CuAsSe2, (100) film, about 8 Å thick (on the ordered crystal's own axes), with Bi for the outermost As | r²SCAN | ionization energy: 4.40 eV
HfZrVS6 (P312), sheet, 1 layer | HISS | ionization energy: 7.18 eV
Y2ScAlO6 (P21/c), (010) surface, 11.1 Å film | vdW-DF3-opt2 | ionization energy: 6.33 eV
HfTiSi2O8 (No. 71), (001) face, thickness t = 9.6 Å | GGA-PBEsol | ionization energy: 6.99 eV